First-principles data

compound; system; functional; remark; calculated energy band gap [eV]
(100)-oriented perovskite lutetium chromite surface; 11.0 Å thick film; DFT (PBEsol); not the ground state; 0.42